Calculated properties

Task: estimate the HSE06 on r2SCAN geometries result for an O atom (bonded to 4 In; 3.88 Å from the defect) at an O vacancy holding two H (charge 0; as two H on metals; the missing O was bonded to 4 In; nearest metals In at 2.1 Å, In at 2.4 Å, In at 2.7 Å, In at 2.8 Å and In at 3.5 Å) in amorphous In2O3 (remark: such values missed their lab check; a learned potential made the glass; includes a lasting rearrangement of the glass).
Answer: ¹⁷O NMR quadrupolar coupling parameter C_Q -2.20 MHz

Q: What does LAK on r2SCAN geometries give for an O atom (bonded to 2 Ga and 1 Zn; 3.92 Å from the defect) at an O vacancy holding one H (charge +1; as H on metal; the missing O was bonded to 2 In and 1 Zn; nearest metals Zn at 2.1 Å, In at 2.1 Å, In at 2.1 Å, Ga at 3.0 Å and Zn at 3.5 Å) in melt-quenched amorphous InGaZnO4 (quench rate 3 K/ps) (remark: such values missed their lab check; a learned potential made the glass; the sign means little, as η is near 1)?
A: The ¹⁷O NMR quadrupolar coupling parameter C_Q is -4.50 MHz.